interstitial H near the interface of SiO2 on relaxed Si0.75Ge0.25(001), 8.6 Å into the Si0.75Ge0.25 from interface 1, bonded to 2 Si at charge +1, bonded to 1 Si at charge -1 by HISS (remark: one site in one model; a metastable level in HSE06; its depth differs with its charge; the same calculation in HSE06 missed its lab check) => 0/-1 trap level above the Si0.75Ge0.25 valence band edge 0.55 eV